According to rev-vdW-DF2, MoO2I2* on Si-terminated Mo3Si(110) has a length of the Mo–I bond in the adsorbed state of 2.87 Å and a length of the Mo–O bond in the adsorbed state of 2.06 Å.